According to PBE0-D3(BJ)/SMD//B3LYP-D4, the aqueous cleavage of the Si-Si bond of Si(BH3⁻)(SiH3)(OH)-SiH3 (a cluster model of silicon with boron) by water (model with 3 extra explicit waters, reacting directly in pure water without forming an adduct) (remark: this method missed its lab check) has a Gibbs free energy barrier at 25 °C (largest rise from the reactants or any preceding minimum) of 114.2 kJ mol⁻¹ and a log10 of the Eyring rate constant per bond (s⁻¹) in pure water at 25 °C of -7.2.
At the r2SCAN+rVV10 level, one H2O molecule in organosilicate glass (SiCOH) with one methyl group to three Si (modelled as Si30C10O55H30) (at one cell's bottleneck, centred 1.13 Å from the nearest atom of the undisturbed glass, closest contact H to O 1.84 Å, at the transition state) (remark: the glass is a bond-switching model) shows a harmonic vibrational frequency of the guest's highest mode with the glass atoms frozen of 3820 1/cm, a rigid-host harmonic frequency ω of guest mode 2 (in descending order of frequency) of 3640 1/cm, a 3rd highest guest harmonic frequency in the frozen-host approximation of 1620 1/cm, a 4th largest harmonic wavenumber of the guest species with the host immobilized of 650 1/cm, a 5th largest harmonic wavenumber of the guest species with the host immobilized of 340 1/cm and a 6th largest harmonic wavenumber of the guest species with the host immobilized of 290 1/cm.
At the HSE06 on r2SCAN geometries level, an In atom (bonded to 5 O; 3.62 Å from the defect) at interstitial H (charge -1; as H on metal; nearest metals In at 1.7 Å, In at 2.0 Å, Ga at 2.6 Å, Ga at 2.7 Å and Ga at 3.5 Å) in In-Ga-Zn oxide (amorphous, 3:2:1 metal atomic ratio) (remark: such values missed their lab check, which had only other elements; a learned potential made the glass; usually not the lowest form at this charge) shows a ¹¹⁵In nuclear quadrupole coupling constant (C_Q) of -261 MHz.
At the r2SCAN + SOC + Boltzmann transport with a constant mean free path level, the Y-Ni-In compound YNiIn2 (Cmcm) (relaxed using the r2SCAN functional, a the shortest axis and b the longest) (remark: not checked against measurements) shows a three-axis-averaged transverse orbital Δρ/ρ(0) at Bℓ = 100 T nm (ℓ the mean free path) of 1.7 %, a three-axis-averaged transverse orbital Δρ/ρ(0) at Bℓ = 1000 T nm (ℓ the mean free path) of 35 %, an ordinary (orbital) longitudinal magnetoresistance averaged over three axes at a field–mean-free-path product of 100 T nm of 0.37 % and an ordinary (orbital) longitudinal magnetoresistance averaged over three axes at a field–mean-free-path product of 1000 T nm of 8.1 %.
At the transition-state theory on optB88-vdW//r2SCAN+rVV10 level, the reaction C2H5O* + H* → EtOH at a full inhibitor layer of ethanol (bound by EtOH + OH* → C2H5O* + H2O; 3.4 per nm²) on amorphous WO3, OH coverage 4.1 nm⁻² (native WOx model) (supercell area of 1.46 nm²) (remark: r2SCAN+rVV10 missed its lab check on layers' densities and losses; may be too low, as electrons probably enter the slab's coarsely sampled conduction band; one patch of a glass that a learned potential made; the loss may only thin the layer) shows a log10 of the net rate per site in s⁻¹ at 150 °C, ignoring competing reactions of -6.1, a log10 of the net rate per site in s⁻¹ at 250 °C, ignoring competing reactions of -1.4, a log10 of the net rate per site in s⁻¹ at 350 °C, ignoring competing reactions of 1.7 and a log10 of the net rate per site in s⁻¹ at 450 °C, ignoring competing reactions of 4.0.
At the transition-state theory on ωB97M-V//r2SCAN+rVV10 level, the reaction [CH3O3S]* + Ru(tmm)(CO)3 → [CH3O3S]Ru(tmm)(CO)2* + CO (Ru(tmm)(CO)3 = tricarbonyl(trimethylenemethane)ruthenium) at a full inhibitor layer of methanesulfonic acid (bound by MeSO3H + OH* → CH3SO3* + H2O; 3.4 per nm²), less one molecule per cell, on amorphous SiO2 with 4.1 OH per nm² (1.45 nm² cell, gas at 10 Pa) (remark: not checked against measurements; an unconfirmed saddle; one patch of a glass that a learned potential made; the slab has a lower form; with estimated vibrations) shows a log10 of the net rate per site in s⁻¹ at 150 °C, ignoring competing reactions of -14.1, a log10 of the net rate per site in s⁻¹ at 250 °C, ignoring competing reactions of -11.7 and a log10 of the net rate per site in s⁻¹ at 350 °C, ignoring competing reactions of -10.1.
At the r2SCAN + harmonic transition-state theory level, a regular O atom near the interface of amorphous Al2O3 on bixbyite In2O3(001) (1.9 Å into the amorphous Al2O3 from interface 2, total charge +1, reaction: O-H → H on another O, sought towards the channel's middle) (remark: one path at one site in one model; only H's modes are counted; no tunnelling; not checked against measurements) shows a forward-rate isotope ratio, H over D, at T = 125 °C of 3.5, a forward-rate isotope ratio, H over D, at T = 400 °C of 2.3, a reverse-rate isotope ratio, H over D, at T = 125 °C of 3.6 and a reverse-rate isotope ratio, H over D, at T = 400 °C of 2.3.
At the B3LYP-D4/C-PCM with no outer waters level, [Co(HO2)(OH)(H2O)4] dissolved in water (octahedral, quartet, ligand bound by 1 O, protonated at O; ligand, in any protonation state: peroxide) shows an O-H bond distance (most positive H) of 0.971 Å, a zero-point vibrational energy (ZPVE) of 330.3 kJ mol⁻¹ and a coordination number of the Co center of 6.